At the r2SCAN level, PdRhSc2 (1 1 0) in P4/mmm (6.8 Å thick) (remark: doubtful) shows a density of states within about 0.2 eV of the Fermi level of 0.538 states/eV per atom.
According to r2SCAN, Au3Sb2 (0 1 0) in Ibam (22.7 Å thick) has a density of states within about 0.2 eV of the Fermi level of 0.420 states/eV per atom.
According to LDA, CoNi (11-20) in P-6m2 (6.1 Å thick) has a density of states within about 0.2 eV of the Fermi level of 1.492 states/eV per atom, a spin polarisation near the Fermi level of -77.05 % and a largest spin moment on one atom of 1.844 μB.
At the r2SCAN level, CoFe4 (0001) in P-3m1 (19.2 Å thick) shows a density of states within about 0.2 eV of the Fermi level of 1.393 states/eV per atom.
At the r2SCAN level, hexagonal B2V (10-11) (3.9 Å thick) shows a density of states within about 0.2 eV of the Fermi level of 0.325 states/eV per atom.
At the PBEsol level, Ca2In3Rh (10-10) in P6_3/mmc (5.1 Å thick) shows a density of states within about 0.2 eV of the Fermi level of 0.890 states/eV per atom.
At the vdW-DF3-opt2 level, Cu3Pt (3 1 1) in Pm-3m (6.6 Å thick) shows a density of states within about 0.2 eV of the Fermi level of 0.402 states/eV per atom.
According to r2SCAN, Mo5Ta2 (0001) in R-3m (6.4 Å thick) (remark: doubtful) has a density of states within about 0.2 eV of the Fermi level of 0.831 states/eV per atom.